tetragonal LaCu9Zn2 [#141] was studied in r2SCAN meta-GGA, where its permittivity at 633 nm (ε1) equals -13 and its permittivity at 633 nm (ε2) equals 8.7.
Within r2SCAN meta-GGA, monoclinic Y4NiPd [#15] is found to have a permittivity at 633 nm (ε1) of -2.6 and a permittivity at 633 nm (ε2) of 13.
Within r2SCAN meta-GGA, monoclinic YPd2Zn2 [#11] is found to have a permittivity at 633 nm (ε1) of -7.6 and a permittivity at 633 nm (ε2) of 11.
Within r²SCAN+rVV10, tetragonal NaTeI4 [#119] is found to have a permittivity at 633 nm (ε1) of 0.10 and a permittivity at 633 nm (ε2) of 2.8.